Calculated properties

[PBEsol on rescaled r²SCAN geometries] cobalt monosilicide [P2_13], unsupported 0.76-nm-thick nanosheet with (111) faces, made, 12 atomic layers thick, inequivalent surfaces, Co termination on top, cleaved 0.71 Å above the next Si plane, current in the [1-21] direction at 300 K (remark: not checked against measurements; functionals differ widely on its moments): ballistic conductance per width (Fermi level shifted by -0.2 eV) = 3.03 G₀/nm, ballistic conductance per width (Fermi level shifted by -0.1 eV) = 2.94 G₀/nm, ballistic conductance per width (Fermi level shifted by +0.1 eV) = 2.38 G₀/nm, ballistic conductance per width (Fermi level shifted by +0.2 eV) = 2.31 G₀/nm
[harmonic transition-state theory on rev-vdW-DF2] Ti(cyclo[CCHCHCHCHCH])(C6H6)* → Ti(C6H6)* + cyclo[CCHCHCHCHCH]* on the N/Ti-terminated TiN(100) surface (remark: this method missed its lab check on barriers): log10 of the forward rate constant in s⁻¹ (200 °C) = -1.4, log10 of the forward rate constant in s⁻¹ (300 °C) = 1.1, log10 of the forward rate constant in s⁻¹ (400 °C) = 2.9, log10 of the backward rate constant in s⁻¹ (300 °C, per site at unit coverages) = 11.3
[r²SCAN+rVV10] initially bare wurtzite ZnO(10-10), after adsorbing 1.5 HBr per nm², 1.34 nm² cell (remark: from a provisional projection): mean ICOHP of the intact back bonds to O before the modification (surface Zn bonded to 1 Br of the added atoms) = -2.41 eV, mean ICOHP of the intact back bonds to O after the modification (surface Zn bonded to 1 Br of the added atoms) = -1.96 eV
[r²SCAN + Boltzmann transport] CsCl-type RuAl(110) with 15.9 O atoms/nm², randomly deposited and annealed, mean over 2 configurations, 101 Å² surface unit cell (remark: this method missed its lab check on pure metals): diffuseness 1 - p of electron scattering (share of drift momentum lost, 0 if specular) = 0.668, added resistivity times thickness per surface of a thick film (averaged over current directions) = 7.29 μΩ cm nm, added resistivity times thickness per surface of a thick film (current along [001]) = 3.67 μΩ cm nm, added resistivity times thickness per surface of a thick film (current along [1-10]) = 10.89 μΩ cm nm
[HSE] Al on Zn's site near the interface of amorphous Al2O3 on amorphous InGaZn4O7, 0.1 Å into the amorphous InGaZn4O7 from interface 1 (remark: one site in one model; shallow levels aren't counted): stable charge across the gap of amorphous InGaZn4O7 = 1 e
[DD-RSH-CAM] 2H-WS2 [P63/mmc], Cl on S's site (remark: this method missed its lab check): transition level above valence band (+1/0) = 1.08 eV, transition level below conduction band (+1/0) = 0.54 eV
[B2GP-PLYP-D3(BJ)//ωB97X-D3(BJ)] gaseous Ni(N2), name: (dinitrogen)nickel: electronic energy of the triplet relative to the singlet = 1.46 eV
[DD-r²SCAN] cubic boron nitride, H-vacancy pair (H(i)–v(N)), most stable configuration of each charge state (remark: not checked against measurements): relaxation volume (charge 0) = 1.5 Å³, slope of the formation energy with tensile biaxial strain in the (001) plane (charge 0) = -59 meV/%, slope of the formation energy with tensile strain under uniaxial stress along [110] (charge 0, minimum over orientations) = -137 meV/%, slope of the formation energy with tensile strain under uniaxial stress along [110] (charge 0, maximum over orientations) = 77 meV/%
[LDA on r²SCAN+rVV10 geometries] Pca2_1 HfO2 (111) slab in vacuum (5 cation layers), polar axis: c, adsorbed H2O: 5 per face, cell area: 45 Å² (remark: not checked against measurements; includes the effect of the field from its faces' net charge): excess energy per surface area (mean of both faces, relative to the crystal and free H2O at 0 K) = -0.934 J/m², energy relative to the bulk monoclinic (P21/c) phase and free H2O at 0 K = -213.2 meV per cation
[transition-state theory on rev-vdW-DF2//r²SCAN+rVV10] clean W(110), reaction C6H9* + H2O → hexyne + OH* at a full inhibitor layer of 3-hexyne (bound by hexyne → C6H9* + ½ H2; 3.4 per nm²), supercell area 1.48 nm², p_gas = 10 Pa (remark: r2SCAN+rVV10 missed its lab check on layers' densities and losses; the loss may only thin the layer): log10 of the net rate per site in s⁻¹, ignoring competing reactions (150 °C) = -17.4, log10 of the net rate per site in s⁻¹, ignoring competing reactions (250 °C) = -12.5, log10 of the net rate per site in s⁻¹, ignoring competing reactions (350 °C) = -9.2, log10 of the net rate per site in s⁻¹, ignoring competing reactions (450 °C) = -6.9
[r²SCAN] an N dangling bond (backed by two Si) near the interface of Si3N4 on the polar faces of Al0.25Ga0.75N, 2.7 Å into the amorphous Si3N4 from interface 1, the metal face, (0001), of Al0.25Ga0.75N against Si3N4, total charge 0, reaction: N• + H2 → N-H + H (remark: one path at one site in one model; the released atom ends up bonded, not free; not checked against measurements): energy of the initial state relative to the neutral dangling bond alone and H2 in the gas = 0.72 eV, energy of the transition state relative to the neutral dangling bond alone and H2 in the gas = 0.91 eV, energy of the final state relative to the neutral dangling bond alone and H2 in the gas = -0.78 eV, reaction energy from separated reactants to separated products = -0.04 eV
[ωB97M-V with measured sublimation enthalpies and rev-vdW-DF2's formation energy of the solid] reaction Cu(acac)2(g) + 4 Al(C2H5)3(g) → CuAl2(s) + 2 Al(C2H5)2(acac)(g) + 8 C2H4(g) + 4 H2(g), acac: acetylacetonate (remark: this method missed its lab check): reaction enthalpy at 298 K = 1.01 eV
[r²SCAN+rVV10] clean Ru(0001), band of the torsion of CH3 bonded to Ru and Si (2 modes per cell) at the reacting site before the step Cl* + SiMe3* → SiMe3Cl (earlier: SiMe3Cl dissociates at its bond to Cl), 1.0 nm² surface cell: share of the named motion in the band = 50 %
[ωB97M-V//ωB97X-D3(BJ)] gas-phase reaction MoBr2(CO)4⁻ → MoBr2(CO)3⁻ + CO (remark: not checked against measurements): dissociation energy at 0 K = 0.97 eV
[r²SCAN] nickel monosilicide [Pnma], In at the Ni position (In(Ni)), chemical potentials bounded by the elemental phases or spontaneous vacancy formation, competing compounds not considered (remark: not checked against measurements): solution energy (Ni-rich, In from bulk In) = 4.04 eV, solution energy (Si-rich, In from bulk In) = 3.09 eV
[one-shot HSE06 on r²SCAN+rVV10 orbitals and geometries] freestanding (110)-oriented monoclinic ZrO2 (P21/c) thin film with a thickness of 8 cation layers, 3 O replaced by 2 F apiece on each surface per 39 Å² cell (remark: not checked against measurements; the k-mesh can miss a band edge): electron affinity (from the bulk band edge, mean of both faces) = 5.14 eV
[HSE06 on r²SCAN geometries] amorphous Ga-Zn-O with Ga:Zn = 5:1, O atom (bonded to 2 Ga and 1 Zn; 3.78 Å from the defect) at interstitial H (charge +1; as a hydroxyl; nearest metals Ga at 2.5 Å, Ga at 2.5 Å, Zn at 2.6 Å, Zn at 2.9 Å and Ga at 3.1 Å) (remark: such values missed their lab check; a learned potential made the glass): quadrupole coupling C_Q of ¹⁷O = 5.55 MHz
[HISS] peroxide O-O bond arising from self-trapping of holes (net charge +2) in low-density InGaZnO4 glass (ρ = 5.53 g·cm⁻³), on atoms within a few Å of an O site at the top of the valence band, originally bonded to Zn at 1.92 Å, Zn at 1.93 Å, Zn at 2.03 Å, In at 2.13 Å, Fermi level at the conduction band minimum, against the perfect film (remark: a learned potential made the glass; not checked against measurements, and a related check on crystals missed; one site in one model): formation energy (charge +2) = 4.59 eV
[LDA] erbium-doped HfO2 in the polar Pca2_1 phase, Er on 6.25% of cation sites with compensating V_O on 1.56% of O sites, (001)-oriented film, ε = +2% (biaxial), one Hf30Er2O63 special quasirandom structure, monodomain, x1 along the long cell axis, x3 along P referenced to fluorite (remark: not checked against measurements): piezoelectric constant d33,f of a clamped film (along its normal) = -5.38 pm/V
[r²SCAN+rVV10] H-free amorphous silicon oxycarbide with 9 at.% C (Si42C10O64 model), reaction Si-C + NH3 → Si-NH2 + H-C of one molecule with one Si-C bond, at one 1.94 Å bond picked for a low transition state, with the attacked Si bonded to 3 O and 1 C, and the leaving C to 4 Si at angles of 106°, 110° and 114° to the bond, with the molecule beside it, before it reacts (remark: the glass is a bond-switching model): distance from the attacked Si to the leaving C = 2.02 Å, distance from the attacked Si to the molecule's N = 2.12 Å, distance from the molecule's N to the transferred H = 1.02 Å, distance from the leaving C to the transferred H = 3.35 Å
[transition-state theory on PBE0-D3(BJ)//ωB97M-V] gas-phase reaction GeH3(iPr) → GeH4 + propene (remark: not checked against measurements): log10 of the high-pressure rate constant in s⁻¹ (200 °C) = -28.8, log10 of the high-pressure rate constant in s⁻¹ (300 °C) = -21.3, log10 of the high-pressure rate constant in s⁻¹ (400 °C) = -16.1
[r²SCAN on r²SCAN+rVV10 geometries] a-Al2O3 functionalized with OH at 7.2 groups/nm², surface O atom (bonded to 3 Al, and to Ti of the adsorbate; 1.8 Å below the adsorbate-free surface's top heavy atom) beside intact adsorbed TiF4, adsorption density 0.90 nm⁻² (remark: one small patch, and a learned potential made the glass; the surface is metastable, as it has a lower form; partly dissociated, with a bond stretched by over 18%; a bond of the surface opens): Bader charge of O (ground state) = -1.58 e, Bader charge of O (with the core hole, counting its charge) = -0.93 e
[CCSD(T)//ωB97X-D3(BJ)] gas-phase dissociation Al(SiMe3)Cl → Al(SiMe3) + Cl (remark: not checked against measurements): bond dissociation energy at 0 K = 3.95 eV
[B2GP-PLYP-D3(BJ)//ωB97X-D3(BJ)] gas-phase dissociative ionization e⁻ + Ti(MeCp)Br3 → Ti(MeCp)Br2 + Br⁺ + 2 e⁻ (remark: not checked against measurements): thermochemical threshold energy at 0 K = 15.03 eV